DFT results

With LAK on r2SCAN geometries, we obtain for a Zn atom (neighbours O at 1.89, 1.97 and 2.01 Å; nearest metal Zn at 2.58 Å; 2.1 Å from the defect) at an O vacancy (charge +1; the missing O was bonded to 4 Zn; nearest metals Zn at 1.6 Å, Zn at 2.1 Å, Zn at 2.7 Å, Zn at 2.7 Å and Ga at 3.2 Å) in amorphous gallium zinc oxide with an atomic Ga:Zn ratio of 1:5 (remark: not checked against measurements; a learned potential made the glass; the isotropic part lacks core polarization; this form is never the stable one in HSE06) an isotropic ⁶⁷Zn hyperfine coupling of 252 MHz, a principal ⁶⁷Zn hyperfine value (smallest in size) of 239 MHz, a principal ⁶⁷Zn hyperfine value (middle in size) of 240 MHz and a principal ⁶⁷Zn hyperfine value (largest in size) of 276 MHz.
Calculations on a Zn atom (neighbours O at 1.98, 2.02, 2.07, 2.09 and 2.26 Å; nearest metal Zn at 2.87 Å; 4.93 Å from the defect) at an O vacancy (charge +1; the missing O was bonded to 1 In and 2 Ga; nearest metals In at 1.4 Å, Ga at 1.8 Å, Ga at 3.2 Å, Ga at 3.3 Å and Ga at 3.4 Å) in amorphous In-Ga-Zn oxide (In:Ga:Zn = 1:4:1) with r2SCAN meta-GGA (remark: not checked against measurements; a learned potential made the glass; the isotropic part lacks core polarization; this form is never the stable one in HSE06) yield an isotropic ⁶⁷Zn hyperfine coupling of 12.9 MHz, a principal ⁶⁷Zn hyperfine value (smallest in size) of 12.0 MHz, a principal ⁶⁷Zn hyperfine value (middle in size) of 12.3 MHz and a principal ⁶⁷Zn hyperfine value (largest in size) of 14.5 MHz.
Calculations on a Zn atom (neighbours O at 1.97, 1.97, 1.98, 2.17 and 2.27 Å; nearest metal Zn at 2.99 Å; 2.39 Å from the defect) at interstitial H (charge 0; as H on metal; nearest metals Zn at 1.7 Å, Zn at 2.4 Å, In at 2.8 Å, In at 3.1 Å and Zn at 3.2 Å) in amorphous In-Zn oxide (In:Zn = 2:1) with LAK on r2SCAN geometries (remark: a learned potential made the glass; the structure isn't a minimum in HSE06; the isotropic part lacks core polarization; this form is never the stable one in HSE06) yield an isotropic ⁶⁷Zn hyperfine coupling of -12.6 MHz, a principal ⁶⁷Zn hyperfine value (smallest in size) of -11.6 MHz, a principal ⁶⁷Zn hyperfine value (middle in size) of -12.9 MHz and a principal ⁶⁷Zn hyperfine value (largest in size) of -13.2 MHz.
Calculations on a Zn atom (neighbours O at 1.87, 1.95 and 2.00 Å; nearest metal In at 3.02 Å; 2.02 Å from the defect) at an O vacancy (charge +1; the missing O was bonded to 2 In, 1 Ga and 1 Zn; nearest metals Ga at 1.7 Å, Zn at 2.0 Å, In at 2.5 Å, In at 2.9 Å and Ga at 3.2 Å) in InGaZnO4 (amorphous, low density, 5.53 g/cm³) with LAK on r2SCAN geometries (remark: not checked against measurements; a learned potential made the glass; the isotropic part lacks core polarization; this form is never the stable one in HSE06) yield an isotropic ⁶⁷Zn hyperfine coupling of 71.1 MHz, a principal ⁶⁷Zn hyperfine value (smallest in size) of 63.2 MHz, a principal ⁶⁷Zn hyperfine value (middle in size) of 66.8 MHz and a principal ⁶⁷Zn hyperfine value (largest in size) of 83.4 MHz.
Calculations on the metal with the most spin at an O vacancy holding two H (charge +1; with a neutral H atom or a hole on O) in amorphous indium zinc oxide with an atomic In:Zn ratio of 1:3 with HSE06 on r2SCAN geometries (remark: a learned potential made the glass; the isotropic part lacks core polarization; such forms are almost never the stable ones; some sites aren't minima in HSE06; some sites ionize in HSE06) yield an isotropic ⁶⁷Zn hyperfine coupling (mean over 4 sites where that is Zn) of -37.0 MHz, an isotropic ⁶⁷Zn hyperfine coupling (lowest of 4 sites where that is Zn) of -74.0 MHz, an isotropic ⁶⁷Zn hyperfine coupling (highest of 4 sites where that is Zn) of -7.0 MHz and a scatter (1σ) of the isotropic ⁶⁷Zn hyperfine coupling (over 4 sites where that is Zn) of 35 MHz.
With HSE06 on r2SCAN geometries, we obtain for a Zn atom (neighbours O at 1.91, 1.97 and 2.00 Å; nearest metal Zn at 2.86 Å; 2.16 Å from the defect) at an O vacancy (charge +1; the missing O was bonded to 1 In, 1 Ga and 2 Zn; nearest metals Ga at 1.8 Å, Zn at 2.2 Å, Zn at 2.3 Å, In at 2.5 Å and Zn at 3.5 Å) in amorphous In-Ga-Zn oxide (In:Ga:Zn = 2:1:3) (remark: not checked against measurements; a learned potential made the glass; the isotropic part lacks core polarization; this form is never the stable one in HSE06) an isotropic ⁶⁷Zn hyperfine coupling of 26.2 MHz, a principal ⁶⁷Zn hyperfine value (smallest in size) of 23.0 MHz, a principal ⁶⁷Zn hyperfine value (middle in size) of 23.8 MHz and a principal ⁶⁷Zn hyperfine value (largest in size) of 31.8 MHz.
Calculations on a Zn atom (neighbours O at 1.86 and 1.89 Å; nearest metal Ga at 2.79 Å; 1.39 Å from the defect) at an O vacancy holding one H (charge 0; as H on metal; the missing O was bonded to 2 Ga and 1 Zn; nearest metals Zn at 1.4 Å, Ga at 1.9 Å, Ga at 2.3 Å, Zn at 3.1 Å and Zn at 3.7 Å) in a-InGaZnO (In:Ga:Zn = 1:3:2) with LAK on r2SCAN geometries (remark: not checked against measurements; a learned potential made the glass; the isotropic part lacks core polarization; this form is never the stable one in HSE06) yield an isotropic ⁶⁷Zn hyperfine coupling of 171 MHz, a principal ⁶⁷Zn hyperfine value (smallest in size) of 157 MHz, a principal ⁶⁷Zn hyperfine value (middle in size) of 165 MHz and a principal ⁶⁷Zn hyperfine value (largest in size) of 191 MHz.
Calculations on a Zn atom (neighbours O at 1.91, 1.94 and 1.94 Å; nearest metal In at 2.99 Å; 2.21 Å from the defect) at an O vacancy (charge +1; the missing O was bonded to 2 In and 2 Zn; nearest metals In at 1.7 Å, Zn at 2.2 Å, Zn at 2.5 Å, In at 2.6 Å and Zn at 2.9 Å) in amorphous indium zinc oxide with an atomic In:Zn ratio of 1:2 with HSE06 on r2SCAN geometries (remark: not checked against measurements; a learned potential made the glass; it may ionize in a larger cell; the isotropic part lacks core polarization; this form is never the stable one in HSE06) yield an isotropic ⁶⁷Zn hyperfine coupling of 56.3 MHz, a principal ⁶⁷Zn hyperfine value (smallest in size) of 48.2 MHz, a principal ⁶⁷Zn hyperfine value (middle in size) of 51.4 MHz and a principal ⁶⁷Zn hyperfine value (largest in size) of 69.2 MHz.
With r2SCAN meta-GGA, we obtain for a Zn atom (neighbours O at 1.95, 2.01, 2.06, 2.09 and 2.30 Å; nearest metal Zn at 2.81 Å; 7.2 Å from the defect) at an O vacancy holding one H (charge 0; as H on metal; the missing O was bonded to 4 Zn; nearest metals Zn at 1.7 Å, Zn at 2.0 Å, Zn at 2.3 Å, Zn at 2.7 Å and Zn at 3.2 Å) in amorphous Ga-Zn oxide (Ga:Zn = 1:2) (remark: not checked against measurements; a learned potential made the glass; it may ionize in a larger cell; the isotropic part lacks core polarization; this form is never the stable one in HSE06) an isotropic ⁶⁷Zn hyperfine coupling of 14.8 MHz, a principal ⁶⁷Zn hyperfine value (smallest in size) of 14.2 MHz, a principal ⁶⁷Zn hyperfine value (middle in size) of 14.4 MHz and a principal ⁶⁷Zn hyperfine value (largest in size) of 15.9 MHz.
With r2SCAN meta-GGA, we obtain for a Zn atom (neighbours O at 1.81, 1.89 and 1.91 Å; nearest metal In at 2.99 Å; 3.75 Å from the defect) at an O vacancy holding one H (charge 0; as H on metal; the missing O was bonded to 3 In and 1 Zn; nearest metals Zn at 1.9 Å, In at 2.2 Å, In at 2.8 Å, In at 3.4 Å and Zn at 3.8 Å) in a-InGaZnO (In:Ga:Zn = 1:1:2) (remark: not checked against measurements; a learned potential made the glass; the isotropic part lacks core polarization; this form is never the stable one in HSE06) an isotropic ⁶⁷Zn hyperfine coupling of -19.5 MHz, a principal ⁶⁷Zn hyperfine value (smallest in size) of -15.7 MHz, a principal ⁶⁷Zn hyperfine value (middle in size) of -19.3 MHz and a principal ⁶⁷Zn hyperfine value (largest in size) of -23.5 MHz.
Calculations on a Zn atom (neighbours O at 1.94, 2.02 and 2.02 Å; nearest metal Zn at 2.88 Å; 1.87 Å from the defect) with the most spin in its sphere at an O vacancy (charge +1; the missing O was bonded to 2 In and 2 Zn; nearest metals Zn at 1.9 Å, Zn at 2.0 Å, In at 2.4 Å, In at 2.5 Å and Ga at 3.3 Å) in amorphous In-Ga-Zn oxide (In:Ga:Zn = 2:1:1) with LAK on r2SCAN geometries (remark: not checked against measurements; a learned potential made the glass; it may ionize in a larger cell; the isotropic part lacks core polarization; this form is never the stable one in HSE06) yield an isotropic ⁶⁷Zn hyperfine coupling of 373 MHz, a principal ⁶⁷Zn hyperfine value (smallest in size) of 364 MHz, a principal ⁶⁷Zn hyperfine value (middle in size) of 365 MHz and a principal ⁶⁷Zn hyperfine value (largest in size) of 389 MHz.
With HSE06 on r2SCAN geometries, we obtain for a Zn atom (neighbours O at 1.91, 1.93 and 1.94 Å; nearest metal Ga at 2.79 Å; 1.96 Å from the defect) at an O vacancy (charge +1; the missing O was bonded to 1 In, 2 Ga and 1 Zn; nearest metals Ga at 1.9 Å, Zn at 2.0 Å, In at 2.3 Å, Ga at 2.5 Å and Ga at 3.1 Å) in a-InGaZnO (In:Ga:Zn = 1:2:1) (remark: not checked against measurements; a learned potential made the glass; the isotropic part lacks core polarization; this form is never the stable one in HSE06) an isotropic ⁶⁷Zn hyperfine coupling of 79.9 MHz, a principal ⁶⁷Zn hyperfine value (smallest in size) of 71.2 MHz, a principal ⁶⁷Zn hyperfine value (middle in size) of 71.9 MHz and a principal ⁶⁷Zn hyperfine value (largest in size) of 96.8 MHz.